Computed values

| Crystal | System | Method | Remark | Result |
|---|---|---|---|---|
| reaction Ni(CH2CHCH2)(Cp)* → Ni(cyclo[CCHCHCHCH])(CH2CHCH2)* + H* on Ni/Si-terminated NiSi(111) precovered with 2.6 N(CH3)2 per nm² | slab area 1.16 × 10⁻¹⁴ cm² per cell | r²SCAN+rVV10//rev-vdW-DF2 | the same calculation in rev-vdW-DF2 missed its lab check on clean surfaces' barriers; the barrier may be too high, as the path starts above the reactants' lowest state; the layer rearranges into a higher form than its reference, and a lower one may exist; any barrier to entering the layer is left out | apparent activation barrier, referenced to the gas-phase reactant -0.40 eV |
| wurtzite AlN | Hf-Ti pair (Hf_Al–Ti_Al), charge -1, spin 3/2, about C1 symmetry, nucleus: Ti with 4 N at 2.07 to 2.18 Å, part of the defect and with the most spin | r²SCAN on HSE06 geometries | not checked against measurements; the ground state is unsure | ⁴⁷Ti quadrupolar coupling constant -19.2 MHz |